DFT results

r2SCAN meta-GGA gives CaPt5Sb [R-3] a total DOS at the Fermi energy calculated with SOC of 0.70 per eV per atom.
r2SCAN meta-GGA predicts that BaYAu₂ intermetallic [P4/mmm] has a total DOS at the Fermi energy calculated with SOC of 0.83 per eV per atom.